Within r2SCAN+SOC, N_C in hexagonal HfTa₂AlC₂ [P6₃/mmc, No. 194] (sublattice concentration 1/16) (remark: doubtful: it includes the strain energy of another functional's geometry) is found to have a substitution energy E_sub of -1.16 eV. Rh_Cu in orthorhombic Cu₂CdSiS₄ [Pmn2₁, No. 31] (sublattice concentration 1/8) was studied in PBEsol, where its substitution energy E_sub equals 1.80 eV. Ti_Zr in orthorhombic Zr₂Ir₃PtSi₄ [C222, No. 21] (sublattice concentration 1/6) was studied in PBEsol, where its substitution energy E_sub equals 1.23 eV. Within HSE06, V substituting for Fe in cubic BaFeO3 [Pm-3m] (1 in 7) (remark: doubtful: it includes the strain energy of another functional's geometry) is found to have a substitution energy E_sub of -5.13 eV. V substituting for Ti (site 1 of 3) in ZrTi3Pt4Si4 [Pm] (1 in 6) was studied in r2SCAN, where its substitution energy E_sub equals 1.05 eV. P_N (next to 1 Li, 1 Nb and 4 Sc) in orthorhombic LiSc₂NbN₄ [Fmm2, No. 42] (sublattice concentration 1/16) was studied in r2SCAN+D3(BJ), where its substitution energy E_sub equals 3.85 eV. Pb_Ta in tetragonal TaAs [I4₁md, No. 109] (sublattice concentration 1/18) was studied in PBEsol, where its substitution energy E_sub equals 4.65 eV. Within r2SCAN, Se substituting for C in C [Fd-3m] (1 in 54) is found to have a substitution energy E_sub of 14.75 eV. Within optB88-vdW, Cd_Y in YAP (YAlO₃) (sublattice concentration 1/8) (remark: doubtful: it includes the strain energy of another functional's geometry) is found to have a substitution energy E_sub of 8.48 eV. Within N12, Sb_Cd in monoclinic CdZn₄SeTe₄ [Cm, No. 8] (sublattice concentration 1/5) (remark: doubtful: it includes the strain energy of another functional's geometry) is found to have a substitution energy E_sub of 2.37 eV. Within PET-OMAD-S (machine-learned potential), Cd_Pd (10-fold site) in orthorhombic Pd₃S [Cmcm, No. 63] (sublattice concentration 1/24) is found to have a substitution energy E_sub of 0.20 eV. W_In in cubic InN [F4̄3m, No. 216] (sublattice concentration 1/27) was studied in TM (remark: doubtful: it includes the strain energy of another functional's geometry), where its substitution energy E_sub equals 0.41 eV.